Calculated properties

Sc2GaAl (Pmma) by r²SCAN => width of hyperbolic range 0.00 eV, mean interband ε2 from 800 to 2500 nm 24
rhombohedral La6RuRhIn2 (R-3) by r²SCAN => reflectance (450 nm) 47 %, reflectance (550 nm) 59 %, reflectance (633 nm) 59 %, reflectance (650 nm) 59 %
rhombohedral FrAuH2 (R-3m) by r2SCAN+rVV10 => distance to the next valence band 1.20 eV
SrCaSe2 (P63/mmc) by r2SCAN+rVV10 => field gradient Vzz (Sr) -3.68 ×10²¹ V/m², field gradient's asymmetry (Sr) 0.00, quadrupole coupling size (Sr) 27.2 MHz, highest NQR line (Sr) 4.53 MHz, field gradient Vzz (Ca) 0.182 ×10²¹ V/m², field gradient's asymmetry (Ca) 0.00